CdCN2 (R-3m, No. 166) | r²SCAN | calculated band gap 2.8 eV